First-principles data

r²SCAN+rVV10 gives Mg2BrI3 (Pm) (+1.5% uniaxial strain parallel to [010]) a strain-induced change in total energy of 0.998 meV per atom and a uniaxial normal stress (compression negative) of 0.677 GPa.
GGA-PBEsol predicts that SrZn2O3 (Immm) (under biaxial strain of -3% in the (001) plane) has a strain-induced change in total energy of 15.08 meV per atom and a ⟨σ∥⟩ (tension positive) of -6.242 GPa.
GGA-PBEsol predicts that In5P4Sb (Cm) (+1% uniaxial strain parallel to [100]) has a strain-induced change in total energy of 0.750 meV per atom and a uniaxial normal stress (compression negative) of 0.899 GPa.
GGA-PBEsol predicts that MgO2 (Pa-3) (under biaxial strain of -2% in the (001) plane) has a strain-induced change in total energy of 7.692 meV per atom and a ⟨σ∥⟩ (tension positive) of -6.327 GPa.
BLYP predicts that Ba3V2O8 (R-3m) (-1.5% biaxial strain in the (0001) plane) has a strain-induced change in total energy of 2.960 meV per atom and a ⟨σ∥⟩ (tension positive) of -1.651 GPa.
r²SCAN gives Si7C (P-4m2) (+0.5% biaxial strain in the (001) plane) a strain-induced change in total energy of 0.564 meV per atom and a ⟨σ∥⟩ (tension positive) of 1.041 GPa.
rev-vdW-DF2 gives InGaSSe (P3m1) (-0.75% biaxial strain in the (0001) plane) a strain-induced change in total energy of 0.927 meV per atom and a ⟨σ∥⟩ (tension positive) of -0.659 GPa.
GGA-PBEsol predicts that beta-Mg2Si (under biaxial strain of +1.5% in the (110) plane) has a strain-induced change in total energy of 3.784 meV per atom and a ⟨σ∥⟩ (tension positive) of 1.865 GPa.
r²SCAN+D3(BJ)-ATM gives Rb2Li2ThO4 (C2/m) (under biaxial strain of +1.5% in the (010) plane) a strain-induced change in total energy of 2.920 meV per atom and a ⟨σ∥⟩ (tension positive) of 1.897 GPa.
HSE gives HfZrMn4 (F-43m) (-0.5% uniaxial strain parallel to [110]) (remark: doubtful) a strain-induced change in total energy of 0.246 meV per atom and a uniaxial normal stress (compression negative) of -0.890 GPa.
PET-MAD-S 1.6 (machine-learned potential) predicts that MgGeN2 (P3m1) (-1% uniaxial strain along [0001]) has a strain-induced change in total energy of 1.165 meV per atom and a uniaxial normal stress (compression negative) of -3.030 GPa.
OFR2 predicts that α-B (R-3m) (-2.4% biaxial strain in the (0001) plane) has a strain-induced change in total energy of 15.92 meV per atom and a ⟨σ∥⟩ (tension positive) of -14.90 GPa.
CHGNet 0.3.0 (machine-learned potential) predicts that Ba6InGaO10 (I-42m) (under biaxial strain of -1.5% in the (001) plane) has a strain-induced change in total energy of 2.060 meV per atom and a ⟨σ∥⟩ (tension positive) of -1.138 GPa.
DFT-LDA gives MgZn2O3 (P3m1) (under biaxial strain of +2% in the (0001) plane) a strain-induced change in total energy of 7.627 meV per atom and a ⟨σ∥⟩ (tension positive) of 5.333 GPa.
GGA-PBEsol gives CsLiGeF6 (P312) (under biaxial strain of +3% in the (0001) plane) a strain-induced change in total energy of 4.354 meV per atom and a ⟨σ∥⟩ (tension positive) of 1.315 GPa.
rev-vdW-DF2 gives SnS (P3m1) (under biaxial strain of -0.75% in the (0001) plane) (remark: doubtful: it relaxed to a cell whose proportions differ from the given one's by over 8%) a strain-induced change in total energy of 0.576 meV per atom and a ⟨σ∥⟩ (tension positive) of -0.414 GPa.
DFT-LDA predicts that Rb2CaCl2I2 (I4/mmm) (under biaxial strain of -1% in the (001) plane) has a strain-induced change in total energy of 1.379 meV per atom and a ⟨σ∥⟩ (tension positive) of -0.647 GPa.
PET-MAD-S 1.6 (machine-learned potential) predicts that Ca2SSe (R-3m) (-1.5% uniaxial strain parallel to [0001]) has a strain-induced change in total energy of 1.274 meV per atom and a uniaxial normal stress (compression negative) of -1.080 GPa.
BEEF-vdW gives Mg2Hg4Se5S (Cm) (+0.75% biaxial strain in the (100) plane) a strain-induced change in total energy of 0.595 meV per atom and a ⟨σ∥⟩ (tension positive) of 0.439 GPa.
PET-OMat-S (machine-learned potential) predicts that C54 TiSi2 (Fddd) (under biaxial strain of -1.6% in the (100) plane) has a strain-induced change in total energy of 8.451 meV per atom and a ⟨σ∥⟩ (tension positive) of -6.173 GPa.
MACE-MPA-0 (machine-learned potential) predicts that SrTiSb (I4/mmm) (under biaxial strain of +0.5% in the (110) plane) has a strain-induced change in total energy of 0.369 meV per atom and a ⟨σ∥⟩ (tension positive) of 0.422 GPa.
MACE-MPA-0+D3(BJ) (machine-learned potential) gives Hf2ZrSSe5 (Cm) (under biaxial strain of +1% in the (001) plane) a strain-induced change in total energy of 1.920 meV per atom and a ⟨σ∥⟩ (tension positive) of 1.263 GPa.
SevenNet-0 (machine-learned potential) gives TiGaSi (Cmcm) (+2.4% equibiaxial strain in (001), other strain components zero) a strain-induced change in total energy of 13.54 meV per atom and a ⟨σ∥⟩ (tension positive) of 5.769 GPa.
rev-vdW-DF2 gives SiP (R-3m) (-2% biaxial strain in the (0001) plane) a strain-induced change in total energy of 10.33 meV per atom and a ⟨σ∥⟩ (tension positive) of -4.161 GPa.